Calculated properties

At the r²SCAN on r²SCAN+rVV10 geometries level, a surface Al atom (bonded to 3 O, and to Cl of the adsorbate; 0.5 Å above the adsorbate-free surface's top heavy atom) beside reacted Si2Cl6 (split into Cl5Si2 (on Al and O) and Cl (on Al)) on bare α-Al2O3(0001) (coverage 0.73 per nm²) (remark: other products may be lower) shows a net Bader charge of the aluminum atom in the ground state of 2.46 e and a Bader charge on core-ionised Al, counting the hole's positive charge of 2.88 e.